First-principles data

Cl substituting for Ru at the Σ7 (321)[-111] symmetric tilt grain boundary in CsCl-type RuAl, 1.0 solute atoms per nm² by DFT-PBEsol (remark: not checked against measurements) → lowest segregation energy relative to the same kind of site in bulk RuAl (negative if bound) -1.64 eV